Compound & System & Functional & Rise of the Si(NH2) (at 5.92 fs) [Å] & Rise of the Si(NH2) (at 11.97 fs) [Å] & Rise of the Si(NH2) (at 19.59 fs) [Å] & Rise of the Si(NH2) (at 29.4 fs) [Å] & Rise of the Si(NH2) (at 40.43 fs) [Å] & Rise of the Si(NH2) (at 52.43 fs) [Å] \\
\hline
β-Si3N4(10-10) with 4.5 NH2 and 4.5 NH per nm² & recoil ejection of Si(NH2) from the surface, kick along the outward normal to the group Si(NH2) as a whole, which has 3 Si-N bonds to the surface and whose Si lies 2.23 Å below the highest atom, 1.32 nm² cell at 0 K, one trajectory after a recoil of 18.95 eV & r2SCAN molecular dynamics & 0.530 & 1.01 & 1.50 & 2.01 & 2.52 & 3.03 \\